DFT results

- Ta4BTe8 [Pbam, no. 55]: DFT-r2SCAN bulk modulus B0 23 GPa
- Al7BN8 [Cm, no. 8]: DFT-r2SCAN bulk modulus B0 221 GPa
- Tb2Ir2Hg [C2/c, no. 15]: DFT-PBEsol bulk modulus B0 119 GPa
- Fe10O11 [P-1, no. 2]: r²SCAN+U bulk modulus B0 164 GPa
- cubic antiperovskite Ca3BiN: r²SCAN+rVV10 bulk modulus B0 61 GPa
- In2AsTe3 [Immm, no. 71]: r²SCAN+rVV10 bulk modulus B0 52 GPa
- Y2Cu2Zn [Immm, no. 71]: DFT-PBEsol bulk modulus B0 82 GPa
- Ca4Au5Ge3 [Cm, no. 8]: DFT-r2SCAN bulk modulus B0 75 GPa
- MgHg2ZnTe4 [I-42m]: r²SCAN+rVV10 bulk modulus B0 44 GPa
- Li2BrCl [P4/mmm, no. 123]: DFT-r2SCAN bulk modulus B0 31 GPa
- Al4GeTe4 [I-4]: r²SCAN+rVV10 bulk modulus B0 41 GPa
- La4SnBi2 [I-42d, no. 122]: r²SCAN+rVV10 bulk modulus B0 52 GPa
- Ho2Pd2Pb [P4/mbm, no. 127]: DFT-r2SCAN bulk modulus B0 94 GPa
- Gd3YO6 [Ia-3]: r²SCAN+rVV10 bulk modulus B0 146 GPa
- NaLa2Ag3Te8 [P4mm]: r²SCAN+rVV10 bulk modulus B0 39 GPa
- Li2PdBr4 [C2/m]: r²SCAN+rVV10 bulk modulus B0 22 GPa
- C4H4N8 [P21/c, no. 14]: DFT-r2SCAN bulk modulus B0 12 GPa
- CuSe6Cl2 [P-1, no. 2]: DFT-r2SCAN bulk modulus B0 13 GPa
- Y5AsSe4 [Immm, no. 71]: r²SCAN+rVV10 bulk modulus B0 86 GPa
- perovskite ThTaN3: DFT-r2SCAN bulk modulus B0 259 GPa
- PbPtSe [P213]: DFT-r2SCAN bulk modulus B0 102 GPa
- La2O [P4/mmm]: r²SCAN+rVV10 bulk modulus B0 77 GPa
- Ti4TaN4 [I4/m]: DFT-r2SCAN bulk modulus B0 270 GPa
- La4Ge2Bi [I-42d, no. 122]: r²SCAN+rVV10 bulk modulus B0 51 GPa
- Ca2RhCu3 [R-3m, no. 166]: DFT-r2SCAN bulk modulus B0 90 GPa
- Ca2Cu2HfS5 [C2/m, no. 12]: DFT-r2SCAN bulk modulus B0 65 GPa
- SnC6P2H18Cl4 [P21/c, no. 14]: r²SCAN+rVV10 bulk modulus B0 11 GPa
- GaAlSe3 [Cc]: r²SCAN+rVV10 bulk modulus B0 38 GPa
- AgMgCdInTe4 [I-4]: r²SCAN+rVV10 bulk modulus B0 42 GPa
- CaMnTeO6 [P312, no. 149]: r²SCAN+U bulk modulus B0 116 GPa
- Ba2Ga7Sn [P-4m2]: r²SCAN+rVV10 bulk modulus B0 54 GPa
- PtCu5Al2 [P-4m2]: DFT-r2SCAN bulk modulus B0 164 GPa